First-principles data

| formula | theory | remark | rate per path of hopping in the easiest direction (25 °C) [s⁻¹] | rate per path of hopping in the easiest direction (100 °C) [s⁻¹] | rate per path of hopping in the easiest direction (250 °C) [s⁻¹] | rate per path of hopping in the easiest direction (400 °C) [s⁻¹] |
|---|---|---|---|---|---|---|
| aluminum adatom on molybdenum (110) | transition-state theory on RPBE with r²SCAN+rVV10's prefactor | the same calculation in r2SCAN+rVV10 missed its lab check on barriers | 140000 | 4.4e+06 | 2.3e+08 | 2.1e+09 |